When Ga_Al (next to 3 Ag, 5 Al and 5 Cu) in AgCu₂Al₅ (Cm) (1 of 15 replaced) is calculated with r²SCAN, the density of electronic states g(E) within roughly 0.4 eV on either side of the Fermi level is 0.271 states/eV per atom. When La₂Cd₃Ga₂ (C2/m) is calculated with r²SCAN, the density of electronic states g(E) within roughly 0.4 eV on either side of the Fermi level is 0.572 states/eV per atom, the Voigt–Reuss–Hill shear modulus is 28.81 GPa, the Hill-averaged Young's modulus is 74.59 GPa, the ν_VRH is 0.294, the aggregate compressional wave velocity V_P is 3.691 km s⁻¹ and the transverse elastic wave velocity in the polycrystal is 1.992 km s⁻¹.